Calculated properties

r²SCAN predicts that Co₃NiSi₈ (Pm3̄m) (uniaxial [110] strain of +2%, laterally clamped) has a mean distance to the nearest neighbour of 2.308 Å, a shortest distance from Co to its first shell of neighbours of 2.306 Å and a longest distance from Co to its first shell of neighbours of 2.321 Å.